First-principles data

orthorhombic ordered Ba0.5Ca0.5ZrO3 in Amm2 / PBE (remark: doubtful) / mean distance between the Ca site and its first-shell neighbors: 2.309 angstrom